a (001)-oriented Ru3Rh2CoAl6 surface (Immm, orthorhombic) (film thickness 6.3 Å) was studied in hybrid DFT (HSE06), where its computed bandgap equals 0.0 eV.

a (110)-oriented ScAuZnIn surface (F-43m, cubic) (film thickness 7.0 Å) was studied in hybrid DFT (HSE06), where its computed bandgap equals 0.0 eV.

Within BEEF-vdW, the (100) surface of Sc2Cu2In (P4/mbm) (14.3 Å film) is found to have a computed bandgap of 0.0 eV.

HfNb3C2N2 (Cm, monoclinic) was studied in HISS, where its computed bandgap equals 0.0 eV.